Calculated properties

MnRe$_3$Ga$_4$Si$_4$ [No. 107], -1.5% uniaxial deformation along [110] / revPBE0 / calculated minimum direct band gap 1.839 eV
Ge$_3$P$_4$ [No. 159] / DFT-r2SCAN / formation enthalpy 0.2 eV per atom
PtCu$_4$ [No. 87] / SCAN+rVV10 (remark: doubtful: it includes the strain energy of another functional's geometry) / formation enthalpy -0.1 eV per atom
Sr$_3$PbS$_4$ [No. 47], fixed Sr$_3$PbSe$_4$ cell / DFT-r2SCAN / mean distance to the closest neighbouring atom 3.122 angstrom / ⟨d⟩ from the S site to its 6 NNs 3.128 angstrom